Computed values

[r²SCAN+rVV10] BiCu2InSe4 in I-42m: electron density of states mass = 1.2 m_e, effective density of conduction states at 300 K = 3.4e+19 per cm³, distance to the next conduction band = 0.24 eV, hole mass = 1.4 m_e, hole density of states mass = 4.3 m_e, effective density of valence states at 300 K = 2.2e+20 per cm³
[r²SCAN+rVV10] orthorhombic CaTiSb₃ in Pbcm: site moments (Ti) = 0.14 μB
[r²SCAN+rVV10] monoclinic KAgMg₂Cl₆ in C2/c: volume = 27.8 Å³/atom
[DFT (r2SCAN)] LaAu3Al2 in Cmmm: plasma frequency = 5.52 eV, rms Fermi velocity = 7.52 ×10⁵ m/s, resistivity times mean free path = 12.9 ×10⁻¹⁶ Ω m², lowest plasma frequency = 5.04 eV, highest plasma frequency = 5.81 eV, resistivity times mean free path along best axis = 11.7 ×10⁻¹⁶ Ω m²
[r²SCAN+rVV10 shifted to the HSE06 gap] monoclinic K₃Np₂PuS₆ in C2/m: refractive index at 589 nm (along a) = 2.25, refractive index at 589 nm (along b) = 2.31, refractive index at 589 nm (perpendicular to the ab plane) = 2.25
[DFT (r2SCAN)] orthorhombic La₃Ag₉Ga₂ in Immm: interband ε2 (3 eV) = 6.5, interband ε2 (5 eV) = 6.4
[DFT (r2SCAN)] cubic Rb₂NaGdF₆ in Fm3̄m: site moments (Gd) = 6.83 μB
[r²SCAN+U] Cu2Cd(SeO3)2Cl2 in C2/c: electrons per atom (filled shells, Cu 3d) = 9.2, band centre from the valence band top (filled shells, Cu 3d) = -3.32 eV, electrons per atom (filled shells, Cd 4d) = 10, band centre from the valence band top (filled shells, Cd 4d) = -6.83 eV, electrons per atom (filled shells, Se 4p) = 2.1, band centre from the valence band top (filled shells, Se 4p) = -4.90 eV
[DFT (r2SCAN)] tetragonal Au₆GaAl in I4/mmm: permittivity at 633 nm (ε1) = -12, permittivity at 633 nm (ε2) = 11
[DFT (r2SCAN)] ScVFe in Imma: field gradient Vzz (Sc) = 1.15 ×10²¹ V/m², field gradient's asymmetry (Sc) = 0.59, quadrupole coupling size (Sc) = 6.12 MHz, highest NQR line (Sc) = 1.26 MHz, field gradient Vzz (V) = -2.55 ×10²¹ V/m², field gradient's asymmetry (V) = 0.66
[DFT (r2SCAN)] rhombohedral Au₄Zn₃ in R3̄: mean interband ε2 from 800 to 2500 nm = 28
[r²SCAN shifted to the HSE06 gap] LiMnSc4S8 in Cm: refractive index at long wavelengths = 2.68, electronic permittivity = 7.19, refractive index at 589 nm = 2.64, birefringence at long wavelengths = 0.229, birefringence at 589 nm = 0.444, onset of direct absorption at 1 per μm = 1.19 eV